DFT results

At the r²SCAN ΔSCF on r²SCAN+rVV10 geometries level, a surface In atom (bonded to 3 O, and to C of the adsorbate; 0.5 Å below the adsorbate-free surface's top heavy atom) beside reacted ZnMe2 (split into CH3Zn (on O) and CH3 (on In)) on bare amorphous InGaZnO<sub>4</sub> substrate (coverage 0.86 per nm²) (remark: its lab check passed, but had no case like this; one small patch, and a learned potential made the glass; other products may be lower) shows a core-level In 3d5/2 binding-energy shift (relative to the substrate's own line) of -0.14 eV, an initial-state part of the In 3d5/2 shift (relative to the substrate's own line) of -0.29 eV and a final-state (screening) part of the In 3d5/2 shift (relative to the substrate's own line) of 0.15 eV.